Simulation summary

When TiSi₃C₄ [P3m1, #156] (under uniaxial strain of +1.6% in the [11̄00] direction) is calculated with DFT (PBEsol), the volume is 11.1 Å³ per atom.
When WGa [Cmcm, #63] is calculated with HISS, the density of states within about 0.2 eV of the Fermi level is 0.445 states/eV per atom and the mean Fermi velocity is 6.036 10⁵ m/s.
When Hf3TiGa4Sb4 [I4mm] is calculated with DFT (PBEsol), the bulk modulus is 100 GPa.
We ran WC on Cd2HgSSe2 [Cmc21] (remark: doubtful: the gap is so narrow that the bands may be crossed or inverted) and found that its calculated smallest direct gap is 0.119 eV.
We ran DFT (r2SCAN) on Ga5InN6 [P3m1] and found that its density is 6.291 g/cm³, its mean distance to the nearest neighbour is 1.953 Å, its lattice constant a is 3.235 Å, its lattice constant c is 15.95 Å and its mean distance from the In site to its 4 nearest neighbours is 2.101 Å.
We ran SCAN0 on ordered Si₀.₅Sn₀.₅ [Pmma, #51] (+3.6% (001) biaxial strain) and found that its calculated band gap is 0.82 eV.
When Ga₃VO₇ [R3m, #160] ((112̄0) in-plane biaxial strain of +2%, no out-of-plane cell relaxation) is calculated with hybrid DFT (HSE06), the calculated band gap is 4.95 eV.
We ran evGW0@r²SCAN on Li₂CaI₄ [C2/m, #12] and found that its calculated smallest direct gap is 6.723 eV.
When Hf3TiCN3 [Immm] is calculated with DFT (r2SCAN), the volume is 11.4 Å³ per atom.
When Zr₂Te₃SeCl₄ [Cm, #8] (shear strain of +4.5% between the [100] and [010] directions) is calculated with hybrid DFT (HSE06), the calculated smallest direct gap is 1.780 eV, the energy relative to the unstrained cell is 4.651 meV/atom and the shear stress is 1.014 GPa.
We ran DFT-LDA on BaSrAl4O8 [P-31m] and found that its hole mass (harmonic mean over directions) is 2.034 m_e.
When Ag4Pd4Ge [I4/mmm] is calculated with GAM, the energy of formation is -0.13 eV per atom.
We ran DFT (PBEsol) on Ru₇Al [P6̄m2, #187] and found that its resistivity from phonons at 300 K (in the basal plane) is 9.528 μΩ cm, its resistivity from phonons at 300 K (along c) is 26.17 μΩ cm, its electron-phonon coupling constant λ is 0.436 and its electrons' mean free path at 300 K is 7.345 nm.
When BaMg₂Cu₂ [I4/mmm, #139] is calculated with DFT-LDA, the volume is 21.6 Å³ per atom.
When Ba₂IrO₄ [I4/mmm, #139] (ε = -1.5% along [110], all other strain components zero) is calculated with DFT (r2SCAN) (remark: without LO-TO splitting), the top optical phonon is 592 cm⁻¹.
When Ta₂AsPO₁₀ [P4̄m2, #115] is calculated with DFT (PBEsol) (remark: doubtful: the cell and its end members may not have kept one structure), the energy of mixing from TaPO5 and TaAsO5 in the P4/nmm structure is 12.65 meV/atom.
When TiTaSb [I4/mmm] is calculated with MS2 (remark: doubtful: it includes the strain energy of another functional's geometry), the energy of formation is -0.38 eV per atom.
We ran DFT (r2SCAN) on SrZn₂In [F4̄3m, #216] and found that its density of states within about 0.2 eV of the Fermi level is 0.331 states/eV per atom, its Drude plasma energy (mean over directions) is 6.385 eV and its resistivity times mean free path, ρλ (mean over directions) is 13.10 10⁻¹⁶ Ω m².
When β1-Cu₃Al [Fm3̄m, #225] (under uniaxial strain of +1.5% in the [111] direction) is calculated with MS-PBEl, the volume is 12.2 Å³ per atom.
We ran hybrid DFT (HSE06) on ordered Si₀.₅Ge₀.₅ [Amm2, #38] (shear strain of +1.5% between the [100] and [001] directions) and found that its calculated smallest direct gap is 1.081 eV, its energy relative to the unstrained cell is 1.130 meV/atom and its shear stress is 1.127 GPa.
We ran SCAN+rVV10 on HfZr₂S₂Se₂Te₂ [Cm, #8] and found that its energy of formation is -1.41 eV per atom.
When TaTiW [Imma, #74] is calculated with PET-OMat-S (machine-learned potential), the bulk modulus is 204 GPa.
We ran DFT (PBEsol) on CaRuAl₂ [P4/mmm, #123] (remark: without LO-TO splitting) and found that its top optical phonon is 383 cm⁻¹.
When Rh2PtGa [P4/mmm] is calculated with N12, the lowest optical phonon at the zone centre (negative if imaginary) is 104.1 cm⁻¹.